First-principles data

rearranged, initially bare monoclinic HfO2(001) surface at an adsorbed HF coverage of 2.8 nm⁻², 1.05 nm² cell
functional: RPBE//r2SCAN+rVV10
remark: a rebuilt layer, which a real surface needn't reach
E_vac(modified) − E_vac(unmodified), each relative to the potential deep in the slab: -0.56 eV